Simulation summary

1. InGaAl3P2As3 in Cm: PBE conduction-band effective mass 0.10 m_e
2. half-Heusler ScAuSn: SCAN conduction-band effective mass 0.55 m_e
3. Ag6 I8 Li1 Na1 in F-43m, #216: GFN1-xTB (tight binding) conduction-band effective mass 0.31 m_e
4. Ga1 In1 O6 Sc2 in R3, #146: r²SCAN conduction-band effective mass 0.44 m_e